| Crystal | Case | Theory | Remark | Log10 of the equilibrium fractional coverage by the intact molecule, ignoring reactions (250 °C) |
|---|---|---|---|---|
| amorphous HfO2 with 6.7 OH per 100 Å² of surface | GaCl3 adsorbed on a full inhibitor layer of (dimethylamino)trimethylsilane (bound by SiMe3(NMe2) + H* → SiC3H9* + C2H7N; 2.5 per nm²), less one molecule per cell,, A = 1.19 nm², P = 10 Pa | transition-state theory on rev-vdW-DF2//r²SCAN+rVV10 | not checked against measurements; one patch of a glass that a learned potential made; with estimated vibrations | 0.0 |